According to r2SCAN meta-GGA, an O-on-P substitution paired with a Si-on-Ga substitution in GaP (charge 0, Cs symmetry, local vibrational mode: the 3rd highest of 6) has a fractional contribution of the defect's silicon atom to the kinetic energy of the mode of 0.40, a squared amplitude of the normalised mass-weighted eigenvector on a P atom 2.27 Å from the defect Si, larger of 2 such values of 0.22, a lower of the kinetic energy distribution (KED) fractions for the 2 phosphorus atoms 2.27 Å from the defect's silicon of 0.22, a fractional contribution of the defect's oxygen atom to the kinetic energy of the mode of 0.07, a fraction of the mode's kinetic energy on a P atom 2.38 Å from the defect's Si atom of 0.03 and a tilt of the defect Si atom's oscillation direction away from ⟨100⟩ of 7 degrees.